First-principles data

r²SCAN run on Rb6BaBi7O21 (space group R-3) finished: calculated Eg = 0.00 eV